Formula & Symmetry & Case & Method & Remark & Result \\
\hline
Mo$_3$TaS$_6$Se$_2$ & P3m1 & - & GFN1-xTB (tight binding) & - & D(E) averaged from about 0.4 eV below to about 0.4 eV above E$_F$ 0.238 states/eV per atom \\
lithium iron cobalt oxide (Li$_4$Fe$_3$CoO$_8$) & R-3m & -1% uniaxial deformation along [0001] & DFT (PBEsol) & doubtful & D(E) averaged from about 0.4 eV below to about 0.4 eV above E$_F$ 0.497 states/eV per atom \\
L12 Pt3Mn & Pm-3m & no spin & revPBE & - & D(E) averaged from about 0.4 eV below to about 0.4 eV above E$_F$ 1.989 states/eV per atom \\
zirconium titanium molybdenum telluride (Zr$_2$TiMoTe$_8$) & P2/m & - & rev-vdW-DF2 & - & D(E) averaged from about 0.4 eV below to about 0.4 eV above E$_F$ 0.585 states/eV per atom \\
molybdenum arsenide (MoAs$_2$) & Pa-3 & - & WC & doubtful: the run may have ended in a false, metastable or unconverged electronic or spin state & D(E) averaged from about 0.4 eV below to about 0.4 eV above E$_F$ 1.489 states/eV per atom; maximum atom-resolved spin moment 0.000 μB \\
AgIn intermetallic & R-3m & - & SCAN & - & D(E) averaged from about 0.4 eV below to about 0.4 eV above E$_F$ 0.344 states/eV per atom \\
Pd$_2$TeSe & P-6m2 & - & r2SCAN+rVV10 & - & D(E) averaged from about 0.4 eV below to about 0.4 eV above E$_F$ 0.728 states/eV per atom \\
Pd$_2$SeS$_3$ & Pc & +1.6% biaxial strain in (001), no Poisson relaxation & DFT (PBE) & - & D(E) averaged from about 0.4 eV below to about 0.4 eV above E$_F$ 0.186 states/eV per atom \\
WTeCrMoSe$_{12}$ & P4 & - & SCAN & - & D(E) averaged from about 0.4 eV below to about 0.4 eV above E$_F$ 0.204 states/eV per atom \\
W$_2$Re$_2$SSe$_7$ & Pm & +3.6% uniaxial deformation along [100] & rVV10 & - & D(E) averaged from about 0.4 eV below to about 0.4 eV above E$_F$ 0.391 states/eV per atom; strain energy E$_s$ 9.332 meV per atom; axial stress under uniaxial loading (tensile positive) 3.942 GPa \\
Ni$_5$AuZn$_6$ intermetallic & Pmmm & -1% uniaxial deformation along [100] & PW91 & - & D(E) averaged from about 0.4 eV below to about 0.4 eV above E$_F$ 0.344 states/eV per atom \\
MnFePtNi$_9$ intermetallic & P4mm & [001], [110] shear strain component = +1.5% & DFT (PBEsol) & - & D(E) averaged from about 0.4 eV below to about 0.4 eV above E$_F$ 1.139 states/eV per atom; spin polarisation of the electronic states near the Fermi level -34.43 %; maximum atom-resolved spin moment 3.206 μB; strain energy E$_s$ 1.112 meV per atom; τ 2.145 GPa \\
Pb$_3$CGe$_2$ & Cm & - & DFT (r2SCAN) & - & D(E) averaged from about 0.4 eV below to about 0.4 eV above E$_F$ 0.223 states/eV per atom \\
Ni$_4$GeSi$_3$ & P2$_1$ & at 2 GPa & DFT (PBE) & - & D(E) averaged from about 0.4 eV below to about 0.4 eV above E$_F$ 0.308 states/eV per atom \\
Ru$_2$NiAl$_3$ intermetallic & Pmmm & +2.25% uniaxial deformation along [100] & DFT-LDA & - & D(E) averaged from about 0.4 eV below to about 0.4 eV above E$_F$ 0.374 states/eV per atom \\
cesium potassium osmium oxide (CsKOs$_4$O$_{12}$) & I-4m2 & - & DFT (PBEsol) & - & D(E) averaged from about 0.4 eV below to about 0.4 eV above E$_F$ 0.529 states/eV per atom \\
WPt$_6$Al$_6$ intermetallic & Cm & -1% biaxial strain parallel to (001) & AM05 & - & D(E) averaged from about 0.4 eV below to about 0.4 eV above E$_F$ 0.409 states/eV per atom \\
NbAl$_5$ intermetallic & P6$_3$22 & - & DFT-LDA & doubtful & D(E) averaged from about 0.4 eV below to about 0.4 eV above E$_F$ 0.507 states/eV per atom \\
cobalt nickel germanide (CoNi$_3$Ge$_8$) & P4/mmm & at the lattice parameters of CoNi$_3$Si$_8$ & DFT (PBE) & - & D(E) averaged from about 0.4 eV below to about 0.4 eV above E$_F$ 0.255 states/eV per atom \\
MoSi$_7$C$_8$ & R3m & at 4 GPa & DFT (PBE) & - & D(E) averaged from about 0.4 eV below to about 0.4 eV above E$_F$ 0.143 states/eV per atom \\
Pd$_8$Ge$_3$Si & Pmm2 & - & DFT-LDA & - & D(E) averaged from about 0.4 eV below to about 0.4 eV above E$_F$ 0.442 states/eV per atom \\
Mo$_2$Ga$_5$ intermetallic & P4/mbm & [100], [001] shear strain component = +1.8% & DFT (PBE) & - & D(E) averaged from about 0.4 eV below to about 0.4 eV above E$_F$ 0.490 states/eV per atom; strain energy E$_s$ 0.520 meV per atom; τ 0.639 GPa \\
titanium nickel silicide (Ti$_7$NiSi$_8$) & Cm & +1.6% biaxial strain in (100), no Poisson relaxation & DFT (PBE) & - & D(E) averaged from about 0.4 eV below to about 0.4 eV above E$_F$ 0.556 states/eV per atom; strain energy E$_s$ 7.333 meV per atom; average in-plane stress (tensile positive) 4.709 GPa \\
PtBi$_2$ intermetallic & P31m & - & DFT-LDA & - & D(E) averaged from about 0.4 eV below to about 0.4 eV above E$_F$ 0.413 states/eV per atom \\